DFT results

| Formula | Space group | Method | Result |
|---|---|---|---|
| Fe₂NbIn | Fm3̄m | r²SCAN+rVV10 | ρ 8.80 g cm⁻³; energy relative to competing phases 83 meV/atom; cohesive energy Ec 4.80 eV atom⁻¹; electronic DOS g(EF) 0.36 per eV per atom |
| potassium tetrafluoroscandate | Cmcm | PBEsol | ρ 2.63 g cm⁻³ |